Compound; Functional; Interlayer distance at the interface [Å]
Ag(111)–HfO₂(001) (baddeleyite structure) interface; r2SCAN+rVV10; 2.07
Ta(110) on KBr(110) (rock salt structure); r2SCAN+rVV10; 2.64
Cd(0001)–HfO₂(001) (tetragonal zirconia structure) interface; r2SCAN+rVV10; 2.68
Pt(001)–HfO₂(001) (baddeleyite structure) interface; r2SCAN+rVV10; 1.53
Cr(110) on HfO2(001) (baddeleyite structure); r2SCAN+rVV10; 1.51
Ta(110)–MgTiO₃(10−14) (ilmenite type) interface; r2SCAN+rVV10; 1.41
Cu(001)–LaInO₃(001) (orthorhombic perovskite type) interface; r2SCAN+rVV10; 1.59